Within r2SCAN meta-GGA, the (100) surface of CoPd3Cu2 in P4/mmm (ending in half a plane of Pd over CoCu2) is found to have a surface energy of 1.80 J/m2.
Within r2SCAN meta-GGA, the (001) surface of YIrAl in Pnma (ending in Y over Ir) is found to have a surface energy of 1.64 J/m2.
The (011) facet of AlSi2Y2 in Immm (terminated by half a layer of Al over YSi) was studied in r2SCAN meta-GGA, where its surface energy equals 1.24 J/m2.
The (001) facet of DyPd2Si2 in I4/mmm (terminated by half a layer of Dy over Si) was studied in r2SCAN meta-GGA, where its surface energy equals 1.87 J/m2.
The (10-10) facet of NO2Ti6 in P-31m (terminated by Ti2O over Ti2N) was studied in r2SCAN meta-GGA, where its surface energy equals 2.12 J/m2.
The (110) facet of O8Ru3Ti in Immm (terminated by half a layer of Ti over O) was studied in r2SCAN meta-GGA, where its surface energy equals 1.91 J/m2.
Within r2SCAN meta-GGA, the (001) facet of AsBePSi in I2_12_12_1 (terminated by half a layer of As over BeSi) is found to have a surface energy of 1.29 J/m2.
The (201) facet of CaO7V3 in Pnma (terminated by O (out of VO) over O, CaO2, CaVO2, V (out of VO) and 2 O) was studied in r2SCAN+U, where its surface energy equals 0.78 J/m2.